First-principles data

crystal  symmetry  functional  density of states within about 0.4 eV of the Fermi level [states/eV per atom]
monoclinic Ba₃Pd₆P₃Sb₂As  #8  DFT (PBE)  0.420